First-principles data

We ran WC on AgIr in P4/mmm (remark: doubtful: it includes the strain energy of another functional's geometry) and found that its mixing enthalpy (reference states: Ir and Ag, both in space group Fm-3m) is 573.2 meV atom⁻¹.

When galena (PbS) in Fm-3m (biaxially strained by +3% in the (001) plane) is calculated with GGA-PBE, the calculated bandgap is 0.62 eV. Experiment gives unstrained PbS (Fm-3m) a band gap of 0.42 eV (300 K).

We ran r²SCAN on rock-salt HfC in Fm-3m and found that its room-temperature resistivity is 13.1 μΩ·cm. In experiments on it, the resistivity is 37 μΩ cm (298 K).

We ran GGA-PBEsol on SrGaSnH in P3m1 and found that its elastic stiffness coefficient c33 is 53.34 GPa, its elastic stiffness coefficient c44 is 32.64 GPa, its Hill-averaged Poisson ratio is 0.195, its longitudinal acoustic velocity (polycrystalline average) is 4.058 km/s, its shear sound speed (polycrystalline) is 2.497 km/s and its Debye characteristic temperature from elastic data is 296.0 K.